Simulation summary

When a Zn atom (bonded to 5 O; 3.87 Å from the defect) at an O vacancy holding one H (charge -1; as H on metal; the missing O was bonded to 1 In, 1 Ga and 2 Zn; nearest metals Zn at 1.9 Å, Ga at 1.9 Å, In at 2.3 Å, Zn at 2.4 Å and Ga at 3.5 Å) in amorphous InGaZnO4 of low density (5.53 g/cm³) is calculated with r2SCAN (remark: not checked against measurements; a learned potential made the glass; it may ionize in a larger cell; metals trap two of the electrons, and in HSE06 such forms are almost never as stable as charge +1; without the cell's charged background, about 0.2 eV higher per unit of positive charge; with the core hole its sign may differ), the initial-state Zn 1s core-level binding energy shift relative to the Zn average in the defect-free film is 0.10 eV and the initial-state chemical shift of the Zn 1s XPS binding energy from the same atom's defect-free value is -0.28 eV.